| Compound | Space group | Case | Method | Remark | Result |
|---|---|---|---|---|---|
| Mg3H4O5 | P-3m1 | +1% uniaxial strain along [1-100] | r²SCAN+D3(BJ) | - | V/N 8 Å³/atom |
| ordered W0.5Mo0.5 | No. 65 | -2% biaxial strain in the (100) plane | EAM (force field) | - | V/N 15 Å³/atom |
| O4TiV | No. 65 | -0.75% biaxial strain in the (100) plane | DFT (PBE) | - | cell parameter a 6.534 Å; lattice constant b 6.528 Å; unit-cell parameter c 2.884 Å; ρ_calc 4.395 g/cm^3; mean nearest-neighbor separation 1.929 Å; shortest O–neighbor distance in the first coordination shell 1.916 Å |
| Pb2FeBiO6 | P4/mmm | - | RPBE | - | E_f -0.9 eV atom⁻¹ |
| MoTe4Ti | No. 187 | - | DFT-LDA | - | V/N 25 Å³/atom |
| NbCd | Pmma | +1% biaxial strain in the (001) plane | DFT (r2SCAN) | - | DOS within ~0.2 eV of EF 0.734 states/eV per atom; mean magnitude of the group velocity on the Fermi surface 4.016 10⁵ m/s; ΔE vs. the undeformed cell 2.530 meV per atom; average in-plane normal stress (+ tensile, − compressive) 2.436 GPa |
| Cu2PbGeSe4 | I-4 | - | PET-OMat-S (machine-learned potential) | - | E_f -0.2 eV atom⁻¹ |
| BN2Sc | No. 31 | - | GW (G0W0@PBE) | - | calculated bandgap 1.8 eV |
| ordered Mg0.5Zn0.5Se | No. 156 | +0.5% uniaxial strain along [1-100] | DFT (PBE) | - | wavenumber of the lowest-lying optical phonon at the Brillouin zone centre (negative if imaginary) 52.61 cm-1; mean electronic dielectric constant ε∞ 5.872; direction-averaged n(0) 2.423 |
| O3Y2 | No. 11 | +1.5% biaxial strain in the (010) plane, other dimensions held | DFT-LDA | - | me* 0.99 m0 |
| Cu3ScSe3 | No. 148 | +3% biaxial strain in the (0001) plane, other dimensions held | PET-OMAD-S (machine-learned potential) | - | ΔE vs. the undeformed cell 16.08 meV per atom; average in-plane normal stress (+ tensile, − compressive) 4.476 GPa |
| ordered Ge0.5Si2.5N4 | No. 6 | +0.75% biaxial strain in the (001) plane | DFT (PBE) | - | me* 0.46 m0 |
| AlO6Sc2Y | No. 155 | - | DFT (PBE) | - | V/N 12 Å³/atom |
| Co11Mo2NiTa2 | No. 38 | - | MACE-MPA-0 (machine-learned potential) | without LO-TO splitting | highest phonon wavenumber at q = 0 (without LO–TO splitting) 257 cm-1 |
| ordered GaTe0.25Se0.5S0.25 | No. 156 | -1% uniaxial strain along [11-20] | PBE+D3(BJ) | - | cell parameter a 3.813 Å; unit-cell parameter c 16.02 Å; ρ_calc 4.939 g/cm^3; mean nearest-neighbor separation 2.468 Å; shortest Ga–neighbor distance in the first coordination shell 2.412 Å; distance from gallium to the furthest atom in its first coordination sphere 2.609 Å |
| CoNiSi4 | C2/m | -4.5% biaxial strain in the (010) plane, other dimensions held | DFT-LDA | - | DOS within ~0.4 eV of EF 0.160 states/eV per atom; ΔE vs. the undeformed cell 80.19 meV per atom; average in-plane normal stress (+ tensile, − compressive) -26.13 GPa |
| Ge3Os2 | No. 116 | - | TASK | - | calculated bandgap 1.1 eV |
| ZnCdSn4O6 | Cm | +0.75% biaxial strain in the (010) plane | PBEsol+D3 | - | calculated bandgap 0.9 eV |
| Ba2SrTi3O9 | Pm | -1.6% biaxial strain in the (001) plane | DFT (PBE) | - | V/N 13 Å³/atom |
| Bi2SeTe2 | - | nanosheet, +2% biaxial strain in its plane | HSE06@PBE | - | electron affinity 4.6 eV |
| BiO6Pb2V | No. 25 | - | DFT (PBE) | - | directionally averaged hole effective mass (harmonic mean) 1.365 m0 |
| HfN6Ta3Zr2 | No. 25 | -0.5% biaxial strain in the (010) plane | r²SCAN+SOC | - | DOS within ~0.4 eV of EF 0.352 states/eV per atom |
| Al2NbO6Sr | No. 121 | - | PBE+U | - | calculated bandgap 0.0 eV |
| CN2Nb4 | No. 139 | - | PET-MAD-S 1.6 (machine-learned potential) | - | E_f -1.0 eV atom⁻¹ |